DFT results

## gaseous NbF3Cl2⁺, doublet, cation of: dichlorotrifluoroniobium
ωB97X-D3(BJ) results
shortest distance from the central niobium atom to a ligand fluorine atom: 1.789 Å
longest centre–ligand distance r_max(Nb–F): 1.805 Å
shortest distance from the central niobium atom to a ligand chlorine atom: 2.358 Å
longest centre–ligand distance r_max(Nb–Cl): 2.404 Å
Cl–Nb–Cl angle: 64 °
smallest angle subtended at niobium by its chlorine and fluorine neighbours: 86 °

## gaseous NbF4(NEt2)
PBE0-D3(BJ) results
minimum Nb-F distance from the central atom to a ligand: 1.863 Å
r_max(Nb–F), central atom to ligand: 1.886 Å
r(Nb-N) between the central atom and the ligand: 1.903 Å
intrinsic atomic orbital charge on the central Nb: 2.02 e
central-atom Nb charge from Bader charge analysis: 2.95 e

## gaseous NbF4(OEt)
PBE0-D3(BJ) results
minimum Nb-F distance from the central atom to a ligand: 1.857 Å
r_max(Nb–F), central atom to ligand: 1.878 Å
r(Nb-O) between the central atom and the ligand: 1.808 Å
intrinsic atomic orbital charge on the central Nb: 2.10 e
central-atom Nb charge from Bader charge analysis: 3.06 e

## gaseous NbF4(SH)
PBE0-D3(BJ) results
minimum Nb-F distance from the central atom to a ligand: 1.837 Å
r_max(Nb–F), central atom to ligand: 1.860 Å
r(Nb-S) between the central atom and the ligand: 2.364 Å
intrinsic atomic orbital charge on the central Nb: 1.97 e
central-atom Nb charge from Bader charge analysis: 2.89 e

## gaseous NbF5(NCMe), NCMe: acetonitrile
PBE0-D3(BJ) results
minimum Nb-F distance from the central atom to a ligand: 1.834 Å
r_max(Nb–F), central atom to ligand: 1.868 Å
r(Nb-N) between the central atom and the ligand: 2.326 Å
intrinsic atomic orbital charge on the central Nb: 2.15 e
central-atom Nb charge from Bader charge analysis: 3.15 e

## gaseous NbF5(CO)
PBE0-D3(BJ) results
minimum Nb-F distance from the central atom to a ligand: 1.826 Å
r_max(Nb–F), central atom to ligand: 1.862 Å
r(Nb-C) between the central atom and the ligand: 2.541 Å
intrinsic atomic orbital charge on the central Nb: 2.12 e
central-atom Nb charge from Bader charge analysis: 3.12 e

## gaseous NbF4Cl
PBE0-D3(BJ) results
minimum Nb-F distance from the central atom to a ligand: 1.832 Å
r_max(Nb–F), central atom to ligand: 1.861 Å
r(Nb-Cl) between the central atom and the ligand: 2.256 Å
intrinsic atomic orbital charge on the central Nb: 2.02 e
central-atom Nb charge from Bader charge analysis: 2.98 e